Calculated properties

PET-OMAD-S+D3(BJ) (machine-learned potential) predicts that C8H6ClN (space group P-1) has a formation energy of 0.0 eV/atom.
DFT (PBEsol) gives NiPdCo2Fe4 (space group Amm2) a lattice constant a of 4.121 Å, a lattice constant b of 5.278 Å, a lattice constant c of 8.501 Å, a density of 9.095 g/cm³ and a mean distance to the nearest neighbour of 2.460 Å.
DFT (PBEsol) gives ZnAg2SiO4 (space group Pc) (+1.5% equibiaxial strain in (010)) a computed smallest direct gap of 0.641 eV.
DFT (PBEsol) gives AuPtO2 (space group P2/m) a volume of 14 Å³/atom.
DFT-LDA gives C6Cl2As2S4 (space group P21/c) a density of states within about 0.4 eV of the Fermi level of 0.095 states/eV per atom.
r2SCAN-L predicts that In3P2Sb (space group P31m) (remark: doubtful: it includes the strain energy of another functional's geometry) has a formation energy of -0.3 eV/atom.
DFT (PBEsol) gives NpS (space group Fm-3m) (+1.6% biaxial strain in the (001) plane) a magnetic moment of 1.9 μB/atom.
HSE06 hybrid DFT gives InCsSe3 (space group Cc) a density of 4.236 g/cm³, a mean distance to the nearest neighbour of 2.717 Å, a lattice constant a of 8.948 Å, a lattice constant b of 12.97 Å, a lattice constant c of 7.401 Å and a β of the conventional cell of 117.8 °.
MACE-MPA-0 (machine-learned potential) predicts that GaIn3O (space group Pm-3m) (remark: without LO-TO splitting) has a highest zone-center phonon of 190 cm-1.
AM05 gives Ba2Cd4InSi3 (space group P-4m2) a computed band gap of 0.0 eV.
PET-OMat-S (machine-learned potential) gives Rb3TaSeTe3 (space group R3m) a volume of 44 Å³/atom.
EAM (force field) predicts that Co4FeZr (space group F-43m) (-3.6% equibiaxial strain in (001)) has an energy relative to the unstrained cell of 26.32 meV/atom and a mean in-plane stress, positive in tension of -9.868 GPa.
SOGGA gives Co4MoNb5 (space group P4/mmm) a volume of 14 Å³/atom.
LAK gives InAt (space group Fm-3m) a computed band gap of 1.3 eV.
DFT (PBEsol) predicts that Y3Co2Sn3 (space group C2/m) has a volume of 22 Å³/atom.
GFN1-xTB (tight binding) gives Pt3Ti2S4Se6 (space group P3m1) (under 8 GPa pressure) a density of states within about 0.4 eV of the Fermi level of 0.995 states/eV per atom.
HSE06 hybrid DFT gives Al7CaSr2 (space group P-4m2) a volume of 25 Å³/atom.
vdW-DF-C09 predicts that CaS2 (space group Pa-3) has a longitudinal speed of sound in a polycrystal of 5.359 km/s, a transverse speed of sound in a polycrystal of 2.427 km/s and an elastic Debye temperature of 283.7 K.
MACE-MPA-0 (machine-learned potential) gives AgTiTe2 (space group Cm) a shear modulus (Hill average) of 14.80 GPa, a Young's modulus (Hill average) of 40.23 GPa, an elastic constant C11 of 58.94 GPa, an elastic constant C12 of 27.33 GPa, an elastic constant C13 of 50.52 GPa and an elastic constant C33 of 107.2 GPa.
DFT (PBEsol) gives anti-CdCl2-type diyttrium carbide a density of states within about 0.2 eV of the Fermi level of 0.930 states/eV per atom and a mean Fermi velocity of 2.275 10⁵ m/s.
rVV10 predicts that C5H5BrClN (space group Pca2_1) (under 1 GPa pressure) has an electron effective mass of 2.95 m_e.
r2SCAN+SOC gives Ag2YbLiSb2 (space group P-3m1) (-3% equibiaxial strain in (0001)) (remark: doubtful: the average over energy may be far from the value at the Fermi level itself, and can even change the other way) a density of states within about 0.2 eV of the Fermi level of 1.820 states/eV per atom.
DFT (PBEsol) gives Ta3CaN (space group Cmcm) an elastic Debye temperature of 313.2 K.
vdW-DF-C09 gives MoNb2HfC4 (space group C2/m) (uniaxially strained by +1.5% along [001]) a density of states within about 0.2 eV of the Fermi level of 0.420 states/eV per atom, an energy relative to the unstrained cell of 3.155 meV/atom and a uniaxial stress, positive in tension of 5.992 GPa.